Crystal, Symmetry, Method, Result, measured
ZrMoO5, C2/c, HSE06 hybrid DFT, electronic permittivity 3.53; refractive index 1.88; birefringence 0.180; reflectance below the gap 0.093; electronic polarisability 12.6 Å³ per formula unit, -
Zn3(AsO4)2, P21/c, HSE06 hybrid DFT, electronic permittivity 2.99; refractive index 1.73; birefringence 0.056; reflectance below the gap 0.072; electronic polarisability 16.4 Å³ per formula unit, -
tetragonal NH4AgMoS4, "I-4, tetragonal", HSE06 hybrid DFT, electronic permittivity 5.21; refractive index 2.28; birefringence 0.246; reflectance below the gap 0.153; electronic polarisability 25.1 Å³ per formula unit, -
monoclinic GaFeSbO6, "C2/c, monoclinic", HSE06 hybrid DFT, electronic permittivity 7.26; refractive index 2.70; birefringence 1.495; reflectance below the gap 0.210; electronic polarisability 15.6 Å³ per formula unit, -
rock-salt MgS, "Fm-3m, cubic", r2SCAN meta-GGA, electronic permittivity 4.90; ionic permittivity 9.62; refractive index 2.21; birefringence 0.000; reflectance below the gap 0.143; electronic polarisability 4.75 Å³ per formula unit, "electronic permittivity 5.1 (rock salt), refractive index 2.268 (at 589 nm, 298 K)"
orthorhombic MoCoSeO6, "P21212, orthorhombic", HSE06 hybrid DFT, electronic permittivity 4.40; refractive index 2.10; birefringence 0.267; reflectance below the gap 0.126; electronic polarisability 13.9 Å³ per formula unit, -
orthorhombic PtNa2O2, "Immm, orthorhombic", HSE06 hybrid DFT, electronic permittivity 3.83; refractive index 1.96; birefringence 0.384; reflectance below the gap 0.105; electronic polarisability 7.84 Å³ per formula unit, -
monoclinic Ba2SiSe3S, "P21/m, monoclinic", r2SCAN and r2SCAN+rVV10, electronic permittivity 5.01; ionic permittivity 11.3; refractive index 2.24; birefringence 0.052; reflectance below the gap 0.146; electronic polarisability 28.0 Å³ per formula unit, -